- GaP/In0.125Al0.875P heterojunction (substrate: GaP(110)): HSE06 with spin–orbit coupling electron barrier from the first layer into the second -0.590 eV, hole barrier from the first layer into the second 0.385 eV, computed first layer's gap 2.218 eV, computed second layer's gap 2.013 eV
- K0.5Ag0.5NbO3/K0.5Na0.5Nb0.25Sb0.75O3 heterojunction (substrate: NaNbO3(001)): a dielectric-dependent hybrid with spin–orbit coupling (remark: this method failed a lab check: barrier for electrons) electron barrier from the first layer into the second 0.472 eV
- LaScO3/LaIn0.5Lu0.5O3 on LaIn0.5Lu0.5O3(001): a dielectric-dependent hybrid with spin–orbit coupling (remark: this method failed a lab check: barrier for electrons) electron barrier from the first layer into the second 0.062 eV
- Zn0.9375Cd0.0625Se/Hg0.0625Mg0.9375S heterojunction (substrate: ZnS0.5Se0.5(001)): HSE06 with spin–orbit coupling electron barrier from the first layer into the second 0.111 eV, hole barrier from the first layer into the second 1.423 eV, computed first layer's gap 2.227 eV, computed second layer's gap 3.761 eV